Computed values

| compound | symmetry | case | theory | remark | solute-induced change in volume ΔV per atom of selenium, referenced to the pure matrix [Å3] |
|---|---|---|---|---|---|
| Ge | Fd-3m | ordered alloy with Se on 1 of 16 Ge sites, neutral Ge15Se cell of symmetry F-43m | DFT-r2SCAN | good to about 1 Å³ | 11.7 |